Relaxed structures from a DFT study of these cases:
- C on O's site with added H near the interface of amorphous HfO2 on amorphous InGa3Zn2O8
- C on O's site near the interface of amorphous HfO2 on amorphous InGa3Zn2O8

They can include metastable forms and reference structures, such as a clean host or a free molecule. Learned potentials proposed many of the starting structures, and made any amorphous part.

A periodic cell (CGa30HHf40In10O159Zn20, charge +3), relaxed in r2SCAN:
261
Lattice="11 0 0 0 11 0 0 0 25.96" pbc="T T T"
O 6.317 8.597 0.035
O 8.106 1.597 0.128
Ga 0.894 4.944 0.11
O 0.812 1.406 0.334
Ga 1.823 9.498 0.515
O 4.457 0.358 0.599
Zn 4.364 2.323 0.734
O 4.485 6.014 0.902
O 10.293 5.987 0.944
O 0.349 8.465 0.942
O 3.529 8.715 1.007
In 9.769 2.49 1.092
Zn 6.616 0.908 1.286
O 1.821 5.729 1.571
O 7.216 5.912 1.585
Zn 7.045 8.149 1.762
In 9.695 9.892 1.79
Zn 5.659 4.825 1.949
O 7.592 10.272 1.961
O 1.976 10.585 2.022
Ga 3.956 10.331 2.105
Ga 1.291 1.376 2.176
O 3.105 2.324 2.209
O 6.058 2.841 2.158
Ga 0.527 6.926 2.217
O 10.279 0.848 2.336
O 0.583 3.238 2.336
O 8.973 7.841 2.274
Ga 8.85 5.812 2.435
Zn 2.418 4.138 2.563
O 9.028 3.887 2.717
In 3.582 7.035 2.71
O 5.487 7.916 2.984
O 5.401 0.245 3.066
O 1.721 7.955 3.138
Zn 4.658 2.732 3.496
O 4.199 4.824 3.463
Zn 7.588 2.83 3.578
O 10.522 6.001 3.594
Ga 10.78 4.12 3.752
O 10.542 9.628 3.823
Ga 7.093 10.595 3.829
Ga 1.524 9.694 3.922
O 3.456 9.837 3.927
O 1.258 0.81 4.16
O 8.102 1.082 4.213
O 7.925 6.231 4.27
Ga 6.459 7.565 4.457
In 9.476 7.893 4.486
In 10.111 0.717 4.585
O 1.853 4.2 4.606
O 7.633 8.969 4.575
Ga 4.441 0.092 4.758
O 6.435 3.636 4.947
O 3.254 6.875 4.987
O 3.966 1.859 5.149
O 10.408 2.904 5.08
Ga 3.419 5.114 5.224
In 1.892 2.287 5.436
O 6.042 10.757 5.516
Ga 7.114 5.176 5.618
O 5.851 6.54 5.832
O 1.506 9.26 5.757
Zn 5.194 2.957 6.337
Ga 2.66 7.976 6.292
O 9.76 7.806 6.517
O 10.267 0.07 6.601
H 3.647 10.838 6.668
O 3.984 4.385 6.825
Ga 10.444 3.389 6.882
O 4.22 8.878 6.911
Zn 10.978 9.278 6.936
Ga 6.513 0.233 7.169
O 8.043 4.975 7.176
O 10.665 5.149 7.167
O 1.07 2.549 7.264
O 6.294 2.023 7.539
Zn 5.518 7.47 7.469
C 3.92 10.136 7.506
Ga 9.201 6.421 7.595
O 9.196 2.408 7.755
O 2.044 7.298 7.88
O 7.929 10.575 8.122
Ga 9.553 0.646 8.176
O 7.405 7.396 8.233
O 5.051 10.585 8.175
Zn 0.926 5.788 8.409
In 7.645 3.435 8.671
Ga 4.126 4.572 8.815
O 0.585 9.586 8.777
O 4.547 6.547 8.896
Ga 2.422 10.086 8.893
Zn 1.756 2.408 8.982
Ga 7.758 8.988 9.042
O 3.73 2.748 9.094
O 10.183 6.691 9.236
Zn 5.302 1.574 9.28
O 5.967 4.464 9.479
O 2.413 5.278 9.649
Ga 2.888 7.228 9.608
O 2.023 0.594 9.877
O 9.786 0.76 10.011
O 3.44 8.967 10.029
O 7.097 1.92 10.095
Ga 10.88 8.508 10.106
In 6.283 6.462 10.182
O 9.103 9.036 10.295
O 6.45 8.794 10.398
O 8.81 4.03 10.472
O 1.129 2.928 10.721
Ga 9.52 5.734 10.732
O 1.32 7.499 10.713
O 4.846 0.566 10.839
Ga 4.885 9.75 10.915
Zn 0.473 0.298 10.995
Ga 8.22 0.785 11.031
O 8.069 6.708 11.209
In 3.239 1.805 11.255
Ga 1.828 4.572 11.443
Zn 7.203 3.353 11.561
O 3.561 3.843 11.678
O 10.969 5.136 11.691
Ga 7.968 8.623 11.808
O 5.03 6.583 11.861
O 0.233 9.485 11.891
In 10.227 3.009 12.027
O 7.711 10.492 12.227
O 8.28 1.956 12.512
Ga 4.671 4.951 12.548
Ga 1.163 7.889 12.572
O 10.958 1.15 12.71
O 4.825 9.355 12.657
O 6.249 4.101 12.945
O 2.151 6.164 12.905
O 2.766 0.738 12.956
O 1.295 3.562 13.273
Zn 5.742 7.792 13.3
O 10.596 7.234 13.405
Zn 10.382 10.324 13.414
O 7.637 8.04 13.493
Zn 3.477 10.065 13.7
O 9.708 4.074 13.831
Hf 0.284 5.364 13.882
Hf 7.375 0.686 14.09
Hf 1.493 1.76 14.096
O 2.127 8.501 14.115
O 4.343 5.122 14.405
Zn 8.915 7.168 14.634
O 5.682 1.946 14.693
O 8.945 10.585 14.699
Hf 3.183 6.778 14.774
Hf 5.861 3.939 15.011
O 0.586 10.828 15.038
O 4.931 7.784 15.052
O 8.379 2.028 15.34
O 6.11 10.538 15.28
O 1.692 5.487 15.418
O 2.926 2.263 15.496
O 0.212 2.286 15.649
O 7.456 4.97 15.562
O 10.126 5.82 15.635
O 3.302 10.449 15.585
Hf 9.239 3.904 15.854
Hf 9.921 0.79 16.055
Hf 4.587 0.9 16.113
Hf 1.549 9.416 16.171
O 7.907 7.662 16.275
Hf 6.182 8.8 16.429
O 2.648 7.587 16.636
O 10.97 8.042 16.684
O 5.462 4.017 16.998
Hf 1.832 2.982 17.118
O 0.01 4.085 17.143
Hf 0.721 6.162 17.086
O 10.222 10.348 17.453
O 5.988 1.265 17.555
O 5.487 7.222 17.638
Hf 6.934 5.671 17.72
Hf 9.164 8.463 17.74
O 9.541 1.84 17.826
O 8.49 4.282 17.752
O 7.55 9.716 17.803
O 3.53 1.89 17.878
O 4.963 9.781 17.872
O 2.184 10 17.932
O 2.229 4.792 18.044
Hf 3.692 8.11 18.424
O 1.07 1.71 18.492
Hf 5.318 2.898 18.732
O 8.294 6.845 18.739
Hf 10.072 3.653 18.933
O 10.8 5.771 18.945
O 1.677 7.522 19.028
Hf 6.446 10.975 19.103
Hf 10.167 0.438 19.168
Hf 2.738 0.488 19.283
O 6.148 4.807 19.393
O 10.158 8.475 19.549
O 3.841 6.457 19.636
O 6.943 2.142 19.774
Hf 1.82 5.626 19.928
O 4.681 0.962 19.965
O 8.412 10.841 19.998
O 3.336 9.433 20.106
O 0.833 10.822 20.183
O 0.788 3.884 20.32
O 9.913 2.068 20.429
O 4.208 3.485 20.368
O 8.933 4.545 20.355
Hf 9.511 6.529 20.455
Hf 1.011 8.808 20.498
O 6.18 9.768 20.795
O 2.425 1.589 21.099
Hf 4.791 5.363 21.072
Hf 7.608 3.296 21.252
O 0.426 6.849 21.317
O 8.09 7.723 21.305
Hf 0.617 2.264 21.479
Hf 8.137 9.68 21.631
O 2.692 5.69 21.773
Hf 4.469 9.097 21.846
Hf 4.266 2.04 21.907
O 5.309 7.205 21.949
O 10.32 9.508 21.903
O 6.662 4.963 21.98
O 2.311 8.544 22.177
O 4.367 0.021 22.515
O 6.246 2.233 22.532
O 9.131 5.814 22.566
O 4.26 4.028 22.816
O 8.724 2.809 22.918
Hf 7.203 6.748 22.882
O 0.553 3.501 23.072
Hf 1.656 6.884 23.059
O 0.463 0.978 23.226
O 6.949 8.871 23.232
O 8.666 10.771 23.363
Hf 9.772 4.362 23.747
Hf 10.64 10.231 23.678
O 3.245 1.79 23.975
O 4.332 8.994 24.044
O 0.347 8.344 24.076
Hf 7.136 2.382 24.394
O 0.271 5.903 24.503
O 5.76 6.121 24.5
O 3.1 6.511 24.474
Hf 3.996 10.942 24.513
Hf 1.359 2.236 24.624
Hf 4.146 4.664 24.608
O 6.207 0.43 24.724
O 8.347 7.099 24.72
Hf 7.444 9.868 24.841
O 8.089 4.154 24.92
O 2.041 10.389 24.925
O 5.44 3.241 25.357
O 2.395 3.923 25.433
Hf 10.145 7.487 25.416
O 10.703 3.564 25.512
Hf 4.612 7.598 25.481
O 9.43 9.584 25.542
Zn 7.291 5.69 25.682

A periodic cell (CGa30HHf40In10O159Zn20, charge +3), relaxed in r2SCAN:
261
Lattice="11 0 0 0 11 0 0 0 25.96" pbc="T T T"
O 6.331 8.567 0.039
O 8.193 1.624 0.126
Ga 0.92 4.934 0.143
O 0.885 1.393 0.317
O 4.157 0.338 0.517
Ga 1.844 9.482 0.522
Zn 4.396 2.268 0.692
O 4.521 5.932 0.804
O 0.378 8.431 0.948
O 10.328 5.961 0.955
O 3.539 8.686 1.015
In 9.826 2.497 1.116
Zn 6.746 0.836 1.201
O 1.86 5.721 1.597
O 7.219 5.881 1.615
Zn 7.087 8.125 1.756
In 9.78 9.862 1.793
O 7.704 10.186 1.914
Zn 5.64 4.781 2.021
O 1.957 10.538 2.049
Ga 3.985 10.325 2.117
Ga 1.337 1.359 2.164
O 3.133 2.277 2.209
O 6.034 2.837 2.167
Ga 0.559 6.914 2.245
O 10.346 0.832 2.315
O 0.642 3.24 2.32
O 9.015 7.801 2.287
Ga 8.88 5.79 2.427
Zn 2.535 4.106 2.579
O 9.073 3.877 2.711
In 3.591 7.008 2.697
O 5.531 0.244 2.751
O 5.492 7.914 2.954
O 1.753 7.956 3.167
Zn 4.74 2.041 3.375
O 4.191 5 3.42
Zn 7.59 2.832 3.523
O 10.555 5.992 3.61
Ga 10.851 4.126 3.742
Ga 7.067 10.597 3.751
O 10.573 9.616 3.856
Ga 1.573 9.705 3.917
O 3.526 9.939 3.934
O 8.142 1.066 4.108
O 1.273 0.809 4.171
O 7.955 6.239 4.276
Ga 6.455 7.541 4.424
In 10.132 0.728 4.55
In 9.453 7.901 4.474
O 1.893 4.196 4.597
O 7.591 8.98 4.58
O 6.53 3.629 4.944
O 3.225 6.865 5.045
O 10.434 2.916 5.07
O 3.959 1.77 5.162
Ga 3.478 5.108 5.198
Ga 4.195 10.871 5.342
In 1.923 2.298 5.428
O 6.055 10.959 5.354
Ga 7.165 5.167 5.608
O 5.855 6.493 5.793
O 1.582 9.32 5.79
Zn 5.224 2.93 6.198
Ga 2.617 7.933 6.327
O 9.769 7.809 6.512
O 10.287 0.101 6.589
O 4.016 4.344 6.806
Ga 10.45 3.389 6.864
Zn 10.969 9.302 6.861
Ga 6.643 0.294 7.015
O 4.242 8.748 6.956
O 8.036 4.998 7.207
O 10.647 5.149 7.202
C 4.162 10.116 7.185
O 1.078 2.562 7.259
O 6.302 2.041 7.498
Zn 5.563 7.371 7.451
Ga 9.199 6.439 7.603
H 3.129 10.368 7.682
O 9.206 2.408 7.754
O 1.969 7.335 7.926
O 5.184 10.526 7.989
O 7.962 10.584 8.069
Ga 9.583 0.648 8.18
O 7.414 7.403 8.237
Zn 0.904 5.768 8.437
In 7.641 3.426 8.656
Ga 4.136 4.534 8.779
O 0.422 9.582 8.783
O 4.533 6.497 8.875
Zn 1.712 2.454 8.989
Ga 7.706 9.022 9.017
O 3.7 2.728 9.113
Zn 5.292 1.54 9.172
Ga 2.164 9.99 9.18
O 10.166 6.708 9.274
O 5.962 4.443 9.489
Ga 2.89 7.18 9.593
O 2.386 5.27 9.659
O 3.495 8.964 9.849
O 1.932 0.608 9.918
O 9.742 0.781 10.026
O 7.05 1.913 10.079
Ga 10.778 8.463 10.132
In 6.267 6.443 10.18
O 9.029 9.064 10.304
O 6.409 8.789 10.375
O 8.78 4.025 10.48
O 4.768 0.536 10.704
O 1.101 2.932 10.735
O 1.358 7.62 10.705
Ga 9.476 5.725 10.752
Ga 4.871 9.747 10.884
Ga 8.166 0.792 11.032
Zn 0.38 0.358 11.066
In 3.241 1.83 11.236
O 8.037 6.715 11.216
Zn 7.137 3.35 11.536
Ga 1.802 4.571 11.473
O 3.541 3.856 11.69
O 10.947 5.158 11.688
O 4.989 6.597 11.833
Ga 7.913 8.642 11.809
O 0.173 9.501 11.893
In 10.175 3.029 12.052
O 7.612 10.51 12.224
O 8.235 1.968 12.505
Ga 4.648 4.973 12.553
Ga 1.139 7.912 12.583
O 4.692 9.317 12.6
O 10.908 1.182 12.764
O 2.746 0.767 12.931
O 6.225 4.12 12.937
O 2.12 6.188 12.895
O 1.272 3.588 13.277
Zn 5.691 7.815 13.288
O 10.558 7.255 13.391
O 7.587 8.052 13.488
Zn 10.373 10.316 13.455
Zn 3.44 10.095 13.717
O 9.681 4.104 13.831
Hf 0.258 5.39 13.889
Hf 7.357 0.711 14.104
Hf 1.488 1.787 14.106
O 2.091 8.523 14.122
O 4.329 5.159 14.406
Zn 8.875 7.175 14.634
O 5.67 1.968 14.698
O 8.922 10.597 14.707
Hf 3.16 6.811 14.78
Hf 5.843 3.965 15.019
O 4.906 7.823 15.044
O 0.579 10.845 15.038
O 8.372 2.046 15.342
O 6.084 10.551 15.266
O 1.673 5.514 15.412
O 2.918 2.288 15.498
O 0.2 2.304 15.647
O 7.442 4.989 15.56
O 10.11 5.835 15.636
O 3.275 10.48 15.591
Hf 9.226 3.921 15.866
Hf 9.913 0.807 16.061
Hf 4.58 0.917 16.127
Hf 1.52 9.436 16.204
O 7.901 7.684 16.273
Hf 6.174 8.82 16.434
O 2.636 7.611 16.638
O 10.958 8.047 16.688
O 5.45 4.018 16.997
Hf 1.827 2.994 17.132
O 0.003 4.096 17.146
Hf 0.714 6.172 17.098
O 10.25 10.356 17.445
O 5.991 1.274 17.557
O 5.479 7.233 17.626
Hf 6.923 5.684 17.734
Hf 9.158 8.475 17.748
O 9.536 1.843 17.829
O 8.479 4.29 17.751
O 7.554 9.739 17.795
O 3.53 1.901 17.883
O 4.961 9.792 17.868
O 2.187 10.007 17.948
O 2.226 4.807 18.037
Hf 3.687 8.117 18.435
O 1.069 1.71 18.488
Hf 5.322 2.903 18.745
O 8.287 6.858 18.741
Hf 10.068 3.659 18.941
O 10.791 5.778 18.945
O 1.674 7.529 19.027
Hf 6.458 10.991 19.118
Hf 10.179 0.44 19.172
Hf 2.752 0.495 19.299
O 6.134 4.821 19.386
O 10.159 8.487 19.55
O 3.838 6.461 19.642
O 6.953 2.148 19.781
Hf 1.819 5.635 19.934
O 4.694 0.964 19.963
O 8.426 10.845 20.004
O 3.349 9.439 20.11
O 0.843 10.831 20.191
O 0.792 3.883 20.302
O 9.921 2.071 20.428
O 4.227 3.479 20.389
O 8.927 4.549 20.357
Hf 9.512 6.533 20.464
Hf 1.012 8.814 20.513
O 6.198 9.772 20.796
O 2.439 1.599 21.098
Hf 4.789 5.362 21.092
Hf 7.62 3.288 21.276
O 0.432 6.844 21.309
O 8.107 7.734 21.316
Hf 0.625 2.265 21.481
Hf 8.158 9.689 21.649
O 2.695 5.675 21.77
Hf 4.492 9.097 21.848
Hf 4.275 2.047 21.943
O 5.327 7.207 21.938
O 10.338 9.523 21.908
O 6.673 4.958 21.975
O 2.319 8.536 22.176
O 4.398 0.019 22.521
O 6.267 2.209 22.555
O 9.143 5.815 22.568
O 4.28 4.036 22.843
O 8.744 2.809 22.927
Hf 7.214 6.744 22.892
O 0.553 3.521 23.054
Hf 1.664 6.872 23.067
O 0.462 0.99 23.225
O 6.957 8.873 23.241
O 8.68 10.767 23.387
Hf 10.678 10.221 23.702
Hf 9.78 4.371 23.761
O 3.218 1.774 23.934
O 0.321 8.296 24.036
O 4.331 8.977 24.039
Hf 7.164 2.374 24.416
O 0.296 5.882 24.519
O 5.788 6.131 24.466
O 3.112 6.51 24.463
Hf 3.891 10.901 24.501
Hf 1.357 2.266 24.616
Hf 4.174 4.676 24.654
O 8.358 7.083 24.739
O 6.237 0.419 24.895
O 8.088 4.161 24.917
Hf 7.477 9.84 24.866
O 1.94 10.291 24.862
O 5.464 3.217 25.345
O 2.418 3.92 25.445
Hf 10.163 7.462 25.42
O 10.726 3.557 25.513
Hf 4.628 7.585 25.486
O 9.476 9.563 25.536
Zn 7.268 5.679 25.709

A periodic cell (CGa30HHf40In10O159Zn20, charge +3), relaxed in r2SCAN:
261
Lattice="11 0 0 0 11 0 0 0 25.96" pbc="T T T"
O 6.338 8.596 0.027
O 8.161 1.525 0.063
Ga 0.902 4.923 0.155
O 0.801 1.365 0.311
Zn 4.108 2.25 0.441
O 4.147 0.306 0.501
Ga 1.819 9.473 0.524
O 4.527 5.945 0.813
O 10.311 5.958 0.97
O 0.357 8.426 0.965
O 3.524 8.689 1.011
In 9.753 2.502 1.09
Zn 6.725 0.974 1.306
O 1.853 5.718 1.587
O 7.211 5.901 1.624
Zn 7.074 8.154 1.75
In 9.726 9.886 1.797
Zn 5.66 4.757 1.999
O 7.652 10.251 1.96
O 1.909 10.547 2.038
O 3.094 2.298 2.1
Ga 3.953 10.34 2.114
Ga 1.271 1.368 2.164
O 6.208 2.851 2.173
Ga 0.557 6.908 2.245
O 10.251 0.871 2.345
O 0.621 3.248 2.302
O 8.987 7.832 2.286
Ga 8.871 5.803 2.435
Zn 2.509 4.106 2.578
O 9.066 3.88 2.709
In 3.604 6.999 2.677
O 5.467 0.282 2.801
O 5.485 7.944 2.954
Zn 4.744 2.177 3.2
O 1.764 7.929 3.168
O 4.188 4.981 3.408
Zn 7.646 2.818 3.617
O 10.544 6.001 3.61
Ga 10.841 4.124 3.738
O 10.558 9.636 3.834
Ga 6.972 10.599 3.803
Ga 1.54 9.678 3.899
O 3.47 9.944 3.919
O 1.246 0.847 4.151
O 8.047 1.03 4.306
O 7.966 6.276 4.271
Ga 6.455 7.567 4.417
In 9.451 7.932 4.484
In 10.098 0.736 4.572
O 1.87 4.199 4.596
O 7.575 9.009 4.614
O 4.022 1.989 4.966
O 6.583 3.66 4.989
O 10.373 2.93 5.062
O 3.293 6.88 5.076
Ga 4.027 0.076 5.222
Ga 3.465 5.101 5.187
In 1.964 2.284 5.444
O 5.831 10.79 5.444
Ga 7.21 5.202 5.614
O 5.875 6.506 5.78
O 1.503 9.223 5.751
Zn 5.244 2.964 6.193
Ga 2.571 7.903 6.333
H 3.049 0.23 6.443
O 9.757 7.834 6.523
O 10.277 0.098 6.602
O 4.023 4.374 6.81
Ga 10.455 3.409 6.851
Zn 10.97 9.314 6.919
Ga 6.559 0.247 7.011
O 4.221 8.835 7.02
O 1.08 2.584 7.246
O 8.068 5.019 7.215
O 10.689 5.165 7.189
Zn 5.58 7.29 7.446
O 6.245 1.983 7.502
Ga 9.24 6.444 7.607
O 9.19 2.434 7.731
C 4.03 9.851 7.811
O 2.025 7.314 7.959
O 5.066 10.526 8.134
O 7.904 10.584 8.055
Ga 9.534 0.673 8.156
O 7.414 7.402 8.242
Zn 0.934 5.763 8.459
In 7.645 3.449 8.655
Ga 4.132 4.557 8.778
O 0.58 9.574 8.779
O 4.547 6.553 8.898
Zn 1.743 2.416 8.966
Ga 7.737 9.013 9.017
Ga 2.382 10.043 8.989
O 3.718 2.75 9.116
Zn 5.316 1.616 9.255
O 10.194 6.705 9.261
O 5.966 4.473 9.454
O 2.431 5.271 9.678
Ga 2.894 7.196 9.673
O 2.004 0.594 9.865
O 9.764 0.766 9.99
O 7.092 1.942 10.085
Ga 10.858 8.496 10.108
O 3.448 8.943 10.112
In 6.283 6.463 10.197
O 9.085 9.059 10.268
O 6.438 8.808 10.383
O 8.803 4.038 10.471
O 1.138 2.919 10.722
Ga 9.516 5.734 10.744
O 1.313 7.507 10.732
O 4.816 0.552 10.76
Zn 0.445 0.313 10.991
Ga 8.209 0.803 11.027
Ga 4.906 9.757 10.978
In 3.235 1.811 11.242
O 8.07 6.722 11.206
Ga 1.831 4.556 11.476
Zn 7.208 3.373 11.569
O 3.565 3.837 11.71
O 10.968 5.131 11.694
Ga 7.967 8.642 11.795
O 5.018 6.603 11.866
O 0.208 9.488 11.881
In 10.223 3.015 12.046
O 7.689 10.507 12.213
O 8.275 1.965 12.508
Ga 4.667 4.965 12.561
Ga 1.154 7.896 12.582
O 10.954 1.153 12.707
O 4.876 9.404 12.718
O 2.767 0.736 12.942
O 6.25 4.122 12.948
O 2.148 6.162 12.911
O 1.283 3.559 13.277
Zn 5.756 7.797 13.326
O 10.593 7.237 13.409
Zn 10.381 10.329 13.419
O 7.649 8.052 13.478
Zn 3.469 10.069 13.723
O 9.698 4.087 13.834
Hf 0.279 5.369 13.893
Hf 7.364 0.689 14.099
Hf 1.499 1.753 14.103
O 2.131 8.511 14.106
O 4.343 5.136 14.416
Zn 8.917 7.188 14.643
O 5.676 1.952 14.692
O 8.941 10.594 14.695
Hf 3.178 6.789 14.785
Hf 5.855 3.946 15.024
O 0.587 10.833 15.032
O 4.926 7.794 15.061
O 8.371 2.035 15.339
O 6.111 10.546 15.299
O 1.687 5.495 15.424
O 2.923 2.274 15.495
O 0.208 2.29 15.643
O 7.446 4.98 15.57
O 10.119 5.826 15.639
O 3.293 10.463 15.602
Hf 9.228 3.914 15.861
Hf 9.916 0.799 16.058
Hf 4.584 0.912 16.124
Hf 1.534 9.427 16.195
O 7.91 7.696 16.266
Hf 6.177 8.809 16.454
O 2.641 7.602 16.638
O 10.964 8.045 16.687
O 5.455 4.004 17.006
Hf 1.825 2.99 17.123
O 0.002 4.088 17.143
Hf 0.714 6.166 17.099
O 10.229 10.351 17.448
O 5.976 1.256 17.57
O 5.481 7.212 17.639
Hf 6.92 5.663 17.746
Hf 9.158 8.47 17.749
O 9.532 1.838 17.825
O 8.48 4.28 17.752
O 7.546 9.723 17.826
O 3.52 1.896 17.882
O 4.96 9.766 17.899
O 2.172 10.014 17.941
O 2.222 4.798 18.047
Hf 3.684 8.102 18.436
O 1.061 1.718 18.491
O 8.282 6.849 18.738
Hf 5.307 2.89 18.75
Hf 10.066 3.655 18.937
O 10.787 5.774 18.944
O 1.67 7.522 19.028
Hf 6.445 10.98 19.136
Hf 10.157 0.436 19.173
Hf 2.725 0.499 19.296
O 6.141 4.798 19.407
O 10.154 8.481 19.554
O 3.836 6.456 19.651
O 6.937 2.135 19.78
Hf 1.81 5.63 19.94
O 4.669 0.967 19.972
O 8.413 10.842 20.02
O 3.319 9.429 20.107
O 0.824 10.827 20.186
O 0.777 3.888 20.318
O 8.918 4.549 20.346
O 9.904 2.071 20.424
O 4.208 3.484 20.391
Hf 9.501 6.533 20.462
Hf 1.003 8.811 20.512
O 6.183 9.785 20.835
O 2.409 1.609 21.103
Hf 4.778 5.365 21.107
Hf 7.596 3.306 21.258
O 0.422 6.842 21.312
O 8.096 7.739 21.315
Hf 0.595 2.271 21.487
Hf 8.154 9.694 21.674
O 2.685 5.683 21.781
Hf 4.458 9.091 21.834
Hf 4.248 2.049 21.932
O 5.322 7.216 21.944
O 10.322 9.524 21.922
O 6.655 4.964 21.994
O 2.294 8.537 22.186
O 4.313 0.017 22.499
O 6.234 2.214 22.528
O 9.131 5.809 22.552
O 4.252 4.031 22.848
O 8.703 2.833 22.92
Hf 7.216 6.754 22.9
O 0.508 3.517 23.071
Hf 1.639 6.873 23.076
O 0.457 0.981 23.222
O 7.015 8.868 23.296
O 8.678 10.803 23.4
Hf 10.667 10.216 23.718
Hf 9.737 4.381 23.779
O 3.2 1.774 24.006
O 0.288 8.285 24.043
O 4.336 8.959 24.018
Hf 7.107 2.363 24.393
O 0.287 5.875 24.534
O 5.776 6.132 24.472
O 3.096 6.523 24.477
Hf 3.872 10.871 24.481
Hf 1.303 2.256 24.619
Hf 4.155 4.702 24.646
O 8.372 6.98 24.744
O 6.143 0.443 24.784
Hf 7.454 9.937 24.888
O 1.911 10.269 24.857
O 8.071 4.11 24.967
O 5.422 3.225 25.356
Hf 10.141 7.456 25.44
O 10.705 3.556 25.521
O 2.412 3.896 25.46
Hf 4.638 7.599 25.49
O 9.446 9.557 25.552
Zn 7.246 5.646 25.723
